Computed values

| compound | space group | functional | remark | highest-frequency Γ mode without LO–TO splitting [cm⁻¹] |
|---|---|---|---|---|
| HfSnSe$_3$Te | P3m1 | r2SCAN+rVV10 | without LO-TO splitting | 253 |